Calculated properties

ScNi2TaO6 (R3) was studied in r²SCAN, where its lowest optical phonon at the zone centre (negative if imaginary) equals 156.7 cm⁻¹.

KNiO6I (P312) was studied in RS-DDH, where its onset of strong absorption (10 per μm) equals 3.719 eV, its reflectance at 589 nm equals 13.01 %, its refractive index at 589 nm equals 2.128, its extinction coefficient at 589 nm equals 0.000, its refractive index at 193 nm equals 1.774 and its extinction coefficient at 193 nm equals 0.884.

tetragonal Co₃Al₂ (P4/mmm) was studied in rSCAN, where its density of states within about 0.2 eV of the Fermi level equals 0.499 states/eV per atom, its spin polarisation near the Fermi level equals -36.31 % and its largest spin moment on one atom equals 2.058 μB.

Within PET-MAD-S 1.6 (machine-learned potential), monoclinic YCuGeS₃ (P2₁/m) is found to have a shear modulus (Hill average) of 24.46 GPa, a Young's modulus (Hill average) of 62.16 GPa, a Poisson's ratio (Hill average) of 0.271, a longitudinal speed of sound in a polycrystal of 4.300 km/s, a transverse speed of sound in a polycrystal of 2.411 km/s and an elastic Debye temperature of 289.0 K.